Simulation summary

ordered CdS0.5Te0.25Se0.25 (space group P-4m2, no. 115), 2/2 superlattice
functional: PBE+D3(BJ)
remark: doubtful: it includes the strain energy of another functional's geometry
energy of formation: -0.54 eV/atom

WTiSe4 (space group P-6m2, no. 187)
functional: rev-vdW-DF2
energy of formation: -0.77 eV/atom